First-principles data

HSE06+SOC predicts that the interface of Ge with InGaP (In content 37.5%), strained to Ge (110) (remark: this method failed a lab check: barrier for electrons) has an electron barrier from the first layer into the second of 0.252 eV.
a dielectric-dependent hybrid+SOC gives Sr0.5Pb0.5SnO3/SrSn0.5Ti0.5O3 on Sr0.5Pb0.5SnO3(001) (remark: this method failed a lab check: barrier for electrons) an electron barrier from the first layer into the second of 0.986 eV.
HSE06+SOC predicts that the interface of In0.75Al0.25As0.5625P0.4375 with InP, strained to InP (001) has an electron barrier from the first layer into the second of -0.076 eV, a hole barrier from the first layer into the second of 0.155 eV, a computed first layer's gap of 1.305 eV and a computed second layer's gap of 1.384 eV.
HSE06+SOC gives the interface of InAlAs (In content 18.75%) with In0.25Al0.75As0.3125P0.6875, strained to GaAs (001) an electron barrier from the first layer into the second of -0.131 eV, a hole barrier from the first layer into the second of 0.312 eV, a computed first layer's gap of 1.848 eV and a computed second layer's gap of 2.029 eV.
HSE06+SOC predicts that In0.875Al0.125As0.0625P0.9375/In0.5Al0.5As0.4375P0.5625 on InP(001) has an electron barrier from the first layer into the second of 0.328 eV, a hole barrier from the first layer into the second of -0.039 eV, a computed first layer's gap of 1.514 eV and a computed second layer's gap of 1.802 eV.
HSE06+SOC gives the interface of AlAsSb (Sb content 12.5%) with AlGaAs (Al content 25%), strained to AlAs0.875Sb0.125 (001) an electron barrier from the first layer into the second of -0.056 eV, a hole barrier from the first layer into the second of -0.247 eV, a computed first layer's gap of 1.745 eV and a computed second layer's gap of 1.441 eV.
HSE06+SOC predicts that the interface of InSb with InAsSb (Sb content 81.25%), strained to InSb (001) (remark: a layer has next to no gap) has an electron barrier from the first layer into the second of -0.225 eV, a hole barrier from the first layer into the second of 0.018 eV, a computed first layer's gap of 0.077 eV and a computed second layer's gap of -0.130 eV.
HSE06+SOC gives Si0.375Ge0.625/Si0.46875Ge0.40625Sn0.125 on Ge(001) an electron barrier from the first layer into the second of 0.086 eV, a hole barrier from the first layer into the second of -0.015 eV, a computed first layer's gap of 0.719 eV and a computed second layer's gap of 0.790 eV.
HSE06+SOC gives the interface of In0.875Al0.125As0.375P0.625 with ZnSeTe (Te content 68.75%), strained to ZnSe0.3125Te0.6875 (110) (remark: this method failed a lab check: barrier for electrons) an electron barrier from the first layer into the second of 0.792 eV.
HSE06+SOC predicts that the interface of InP with Al0.875Ga0.125As0.6875Sb0.3125, strained to InP (001) has an electron barrier from the first layer into the second of 0.554 eV, a hole barrier from the first layer into the second of -0.417 eV, a computed first layer's gap of 1.384 eV and a computed second layer's gap of 1.521 eV.
HSE06+SOC predicts that the interface of In0.125Al0.125Ga0.75P0.0625Sb0.9375 with GaSb, strained to GaSb (001) has an electron barrier from the first layer into the second of 0.009 eV, a hole barrier from the first layer into the second of -0.069 eV, a computed first layer's gap of 0.649 eV and a computed second layer's gap of 0.589 eV.
HSE06+SOC predicts that the interface of AlGaP (Al content 87.5%) with GaAsP (P content 50%), strained to GaP (001) has an electron barrier from the first layer into the second of 0.524 eV, a hole barrier from the first layer into the second of -0.911 eV, a computed first layer's gap of 2.203 eV and a computed second layer's gap of 1.816 eV.
a dielectric-dependent hybrid+SOC gives the interface of Sr0.5Pb0.5TiO3 with YLuO3, strained to KTaO3 (001) (remark: this method failed a lab check: barrier for electrons) an electron barrier from the first layer into the second of 3.052 eV.
In the lab, the interface of CdS with InP shows a conduction band offset of 0.56 eV (in size, p-InP on N-CdS, C-V intercept). HSE06+SOC predicts that the interface of CdS with InP, strained to InP (110) (remark: this method failed a lab check: barrier for electrons) has an electron barrier from the first layer into the second of 0.208 eV.
HSE06+SOC predicts that Zn0.625Cd0.375Se/CdS on InP(001) has an electron barrier from the first layer into the second of -0.298 eV, a hole barrier from the first layer into the second of 0.594 eV, a computed first layer's gap of 1.795 eV and a computed second layer's gap of 2.092 eV.
HSE06+SOC gives the interface of InGaAs (In content 31.25%) with InAlAs (In content 75%), strained to InP (001) an electron barrier from the first layer into the second of 0.157 eV, a hole barrier from the first layer into the second of 0.133 eV, a computed first layer's gap of 0.589 eV and a computed second layer's gap of 0.878 eV.
HSE06+SOC gives the interface of AlGaN (Al content 68.75%) with GaN, strained to AlN (0001) an electron barrier from the first layer into the second of -0.865 eV, a computed first layer's gap of 4.797 eV and a computed second layer's gap of 3.325 eV.
HSE06+SOC predicts that the interface of In0.6875Ga0.3125As0.75P0.25 with In0.375Al0.375Ga0.25As, strained to InP (001) has an electron barrier from the first layer into the second of 0.371 eV, a hole barrier from the first layer into the second of 0.078 eV, a computed first layer's gap of 0.723 eV and a computed second layer's gap of 1.171 eV.
HSE06+SOC predicts that Al0.125Ga0.875As0.5625P0.4375/ZnS0.375Se0.25Te0.375 on Ge(110) (remark: this method failed a lab check: barrier for electrons) has an electron barrier from the first layer into the second of 0.095 eV.
HSE06+SOC predicts that Hg0.0625Cd0.9375S/ZnS0.625Te0.375 on GaAs(001) has an electron barrier from the first layer into the second of 1.068 eV, a hole barrier from the first layer into the second of -0.953 eV, a computed first layer's gap of 1.915 eV and a computed second layer's gap of 2.030 eV.
HSE06+SOC predicts that the interface of Ge with ZnSTe (Te content 56.25%), strained to Ge (110) (remark: this method failed a lab check: barrier for electrons) has an electron barrier from the first layer into the second of 0.389 eV.
HSE06+SOC predicts that Si0.875Ge0.0625Sn0.0625/Si0.34375Ge0.65625 on Si0.40625Ge0.59375(001) has an electron barrier from the first layer into the second of 0.401 eV, a hole barrier from the first layer into the second of -0.306 eV, a computed first layer's gap of 0.847 eV and a computed second layer's gap of 0.942 eV.
HSE06+SOC gives the interface of AlGaAs (Al content 31.25%) with AlAs, strained to GaAs (110) an electron barrier from the first layer into the second of -0.153 eV, a hole barrier from the first layer into the second of 0.403 eV, a computed first layer's gap of 1.719 eV and a computed second layer's gap of 1.969 eV.
HSE06+SOC gives Al0.375Ga0.625P/AlAs0.125P0.875 on GaAs0.375P0.625(001) an electron barrier from the first layer into the second of -0.296 eV, a hole barrier from the first layer into the second of 0.330 eV, a computed first layer's gap of 2.089 eV and a computed second layer's gap of 2.123 eV.
a dielectric-dependent hybrid+SOC predicts that β-Al0.75Ga1.25O3/β-Al0.25Ga1.75O3 on β-Al0.75Ga1.25O3(010) has an electron barrier from the first layer into the second of -0.556 eV, a computed first layer's gap of 5.973 eV and a computed second layer's gap of 5.424 eV.
HSE06+SOC predicts that AlAs0.1875Sb0.8125/In0.625Ga0.375Sb on AlSb(001) has an electron barrier from the first layer into the second of -0.529 eV, a hole barrier from the first layer into the second of -0.624 eV, a computed first layer's gap of 1.362 eV and a computed second layer's gap of 0.210 eV.
HSE06+SOC gives the interface of MgSeTe (Te content 18.75%) with In0.9375Al0.0625As0.9375P0.0625, strained to ZnSe0.3125Te0.6875 (110) (remark: this method failed a lab check: barrier for electrons) an electron barrier from the first layer into the second of -1.124 eV.
a dielectric-dependent hybrid+SOC predicts that the interface of SrTi0.75Ge0.25O3 with KSbO3, strained to SrTi0.75Ge0.25O3 (001) (remark: this method failed a lab check: barrier for electrons) has an electron barrier from the first layer into the second of -2.677 eV.
HSE06+SOC gives the interface of InAlAs (In content 25%) with AlAsP (P content 12.5%), strained to Al0.875Ga0.125As (001) an electron barrier from the first layer into the second of -0.144 eV, a hole barrier from the first layer into the second of 0.286 eV, a computed first layer's gap of 1.811 eV and a computed second layer's gap of 1.953 eV.
HSE06+SOC predicts that the interface of GaAsSb (Sb content 93.75%) with InAlAs (In content 87.5%), strained to In0.9375Ga0.0625As (001) has an electron barrier from the first layer into the second of -0.677 eV, a hole barrier from the first layer into the second of 0.629 eV, a computed first layer's gap of 0.577 eV and a computed second layer's gap of 0.530 eV.
HSE06+SOC predicts that the interface of InAsP (P content 12.5%) with GaSb, strained to GaSb (001) has an electron barrier from the first layer into the second of 0.823 eV, a hole barrier from the first layer into the second of -0.578 eV, a computed first layer's gap of 0.344 eV and a computed second layer's gap of 0.589 eV.
HSE06+SOC gives the interface of GaAs with Al0.875Ga0.125P0.875Sb0.125, strained to GaAs (001) an electron barrier from the first layer into the second of -0.189 eV, a hole barrier from the first layer into the second of 0.492 eV, a computed first layer's gap of 1.304 eV and a computed second layer's gap of 1.608 eV.